intermetallic MnCo$_{5}$Al$_{6}$ (P4/mmm)
functional: DFT-r2SCAN
formation energy: -0.5 eV per atom

nickel zirconium tungsten nitride NiZr$_{24}$W$_{7}$N$_{48}$ (Cm)
functional: DFT-r2SCAN
formation energy: -1.3 eV per atom

Y5W2O12 (C2/m)
functional: r²SCAN+U
formation energy: -3.4 eV per atom

Ni$_{3}$SiB (C2/m)
functional: DFT-r2SCAN
formation energy: -0.4 eV per atom